{"formula": "HCO(ads) on Ir(211) with an initial EtCp coverage of 1.6 per nm²", "case": "1.82 nm² cell", "xc": "rev-vdW-DF2", "remark": "this method missed its lab check on clean surfaces", "formation energy referenced to gas-phase CH4, H2O and H2 [eV]": 0.65}